NaCoPu2N4 [Cmcm] was studied in DFT-r2SCAN, where its nearest neighbours (Co–N) equals 1.87 Å, its nearest neighbours (Pu–N) equals 2.26 Å and its nearest neighbours (Na–N) equals 2.87 Å.
CoPt2 [I4/mmm] was studied in DFT-r2SCAN, where its nearest neighbours (Co–Pt) equals 2.63 Å.
Ti4FeSi [P4/mcc] was studied in DFT-r2SCAN, where its nearest neighbours (Fe–Fe) equals 2.47 Å, its nearest neighbours (Si–Si) equals 2.47 Å and its nearest neighbours (Ti–Fe) equals 2.59 Å.
Within DFT-r2SCAN, AuSb2As [Pmm2] is found to have a nearest neighbours (Sb–As) of 2.67 Å and a nearest neighbours (Au–Sb) of 2.86 Å.
La2YGe2 [P4/mbm] was studied in DFT-r2SCAN, where its nearest neighbours (Y–Ge) equals 3.04 Å and its nearest neighbours (La–Ge) equals 3.08 Å.
Within r²SCAN+rVV10, KNaRuBr6 [P312] is found to have a nearest neighbours (Ru–Br) of 2.49 Å, a nearest neighbours (Na–Br) of 2.89 Å and a nearest neighbours (K–Br) of 3.21 Å.
Within r²SCAN+rVV10, Sr6Bi2AsSe [P21/c] is found to have a nearest neighbours (Sr–As) of 2.99 Å, a nearest neighbours (Sr–Se) of 3.04 Å and a nearest neighbours (Sr–Bi) of 3.37 Å.
Within r²SCAN+U, La2FeCrO6 [P21/c] is found to have a nearest neighbours (Cr–O) of 1.98 Å, a nearest neighbours (Fe–O) of 2.02 Å and a nearest neighbours (La–O) of 2.41 Å.
NiIr [P4/mmm] was studied in DFT-r2SCAN, where its nearest neighbours (Ni–Ir) equals 2.58 Å.
LaYFe10 [Pmmm] was studied in DFT-r2SCAN, where its nearest neighbours (Fe–Fe) equals 2.45 Å, its nearest neighbours (Y–Fe) equals 2.98 Å and its nearest neighbours (La–Fe) equals 3.03 Å.
Within r²SCAN+U, Mo3O4(PO4)3 [P-1] is found to have a nearest neighbours (P–O) of 1.50 Å and a nearest neighbours (Mo–O) of 1.66 Å.
GaUCl6 [C2/m] was studied in r²SCAN+rVV10, where its nearest neighbours (U–Cl) equals 2.52 Å and its nearest neighbours (Ga–Cl) equals 2.87 Å.
PuPd5Al2 [I4/mmm] was studied in DFT-r2SCAN, where its nearest neighbours (Pd–Al) equals 2.56 Å and its nearest neighbours (Pu–Pd) equals 2.93 Å.
Within DFT-r2SCAN, Ca3Pd7Sb4 [C2/m] is found to have a nearest neighbours (Pd–Sb) of 2.62 Å, a nearest neighbours (Ca–Sb) of 3.08 Å and a nearest neighbours (Ca–Pd) of 3.10 Å.
K6AgF12 [R-3] was studied in DFT-r2SCAN, where its nearest neighbours (F–F) equals 1.97 Å, its nearest neighbours (Ag–F) equals 2.09 Å and its nearest neighbours (K–F) equals 2.60 Å.
Within DFT-r2SCAN, Gd2Ti3Ge4 [Pnma] is found to have a nearest neighbours (Ti–Ge) of 2.60 Å, a nearest neighbours (Ge–Ge) of 2.69 Å and a nearest neighbours (Gd–Ge) of 2.88 Å.